First-principles data

| Compound | Symmetry | Case | Theory | Remark | Result | measured |
|---|---|---|---|---|---|---|
| HfO4Si | I41/amd | - | r²SCAN | - | formation energy from the elements -3.45 eV atom⁻¹ | formation enthalpy = -3.5422 eV/atom (hafnon (zircon structure), 298 K, drop solution calorimetry) |
| BiTe2Tl | R-3m | - | r²SCAN | - | density 7.78 g/cc; energy above the lowest-energy combination of other phases -41 meV per atom; cohesive energy Ec 2.58 eV atom⁻¹ | density = 8.06 g/cm³ (rhombohedral, experimental density) |
| AlIn3P4(1 0 0) surface | P-43m | - | r2SCAN+rVV10 | - | surface formation energy 1.15 J/m^2 | - |
| Ge15Se8TcTe8 | P1 | - | r²SCAN | - | total magnetic moment per atom 0.00 μB per atom | - |
| BaO11Ta2V2 | R-3m | - | HSE | - | formation energy from the elements -2.86 eV atom⁻¹ | - |
| MgNZr3(1 0 0) surface | Pm-3m | - | r²SCAN | on the Zr2N side of (100), with the saddle 0.40 eV below the gas | activation barrier Ea for dissociative adsorption of H2O(g) calculated with the r2SCAN functional 0.00 eV | - |
| Cd4S3Se | P-43m | - | r²SCAN | - | density 4.96 g/cc; energy above the lowest-energy combination of other phases 6 meV per atom; cohesive energy Ec 2.74 eV atom⁻¹ | - |
| Cu3RbSe4Ti | P-43m | - | r2SCAN+rVV10 | - | total magnetic moment per atom 0.00 μB per atom | - |
| CuIn8(PF6)7F6 | P1 | - | HSE | - | calculated Eg (direct) 3.76 eV | - |
| HgTeTl2 | R-3m | neutral missing mercury atom (VHg), Hg-rich regime | r2SCAN+rVV10 | - | defect formation enthalpy ΔHf 0.27 eV | - |
| AsCu8 | Cmcm | - | r²SCAN | - | G-modulus 43 GPa; Young's modulus E 118 GPa | - |
| Hf2Ni3Rh3(1 1 2) surface | Pmmm | - | r²SCAN | - | surface formation energy 2.31 J/m^2 | - |
| Ba3Mo2O9 | Cm | - | derived from HSE06, and from the study of self-trapping (r2SCAN, with the carrier's self-interaction removed), with any spin-orbit correction | - | calculated bandgap with any SOC correction, minus the depth of the electron polaron level 2.32 eV | - |
| Bi12In3O28W | P1 | - | r²SCAN | - | formation energy from the elements -1.40 eV atom⁻¹ | - |
| As4Se4 | P21/c | - | G0W0@r2SCAN | - | calculated difference between the direct and fundamental G0W0 band gaps without excitonic effects 0.37 eV | - |
| As2Se5Sn2 | P-3m1 | - | HSE06+D3 | - | total magnetic moment per atom 0.00 μB per atom | - |